Calculated properties

The reaction Br(g) → Br(surface) on initially unpassivated iridium (100) surface with bromine adsorbed to an areal density of 10.2 atoms/nm² (1.18 nm² surface cell) was studied in r²SCAN+rVV10 (remark: this method missed its lab check), where its average reaction energy from zero to this coverage equals -2.82 eV. Within r2SCAN, sulfur substituted for copper at the (101)[010] symmetrical tilt grain boundary in theta-CuAl₂ (one segregated atom for every 0.92 nm² of boundary) (remark: not checked against measurements; a lower structure of the clean boundary exists) is found to have a free-surface segregation energy from its most stable form, off the lattice sites beside an empty Cu site, in bulk CuAl2 (negative if bound) (solute at its most stable site on either fracture surface) of -2.44 eV. Within HSE06-D3(BJ)//r²SCAN+rVV10, the reaction Si-H* + AlMeCl2 → Si-AlCl2* + CH4 (ligand exchange on a hydrogen-ended surface) on Si(100)-(2×1), with one H on each dimer atom (1.18 nm² cell) (remark: its k-points omit Γ, so the gap may be too wide) is found to have a post-reaction slab LUMO (vs. vacuum, any volatile product removed) of -3.74 eV. Within transition-state theory with Eckart tunneling on ωB97M-V//ωB97X-D3(BJ), the gas-phase protolysis In(CH3O)2(CH3) + CH3OH → In(CH3O)3 + CH4 (remark: this method missed its lab check on rates) is found to have a log10 rate constant (cm3 molecule-1 s-1, 100 °C, high-P limit) of -24.4, a log10 rate constant (cm3 molecule-1 s-1, 200 °C, high-P limit) of -22.5, a log10 rate constant (cm3 molecule-1 s-1, 300 °C, high-P limit) of -21.1 and a log10 rate constant (cm3 molecule-1 s-1, 400 °C, high-P limit) of -20.1.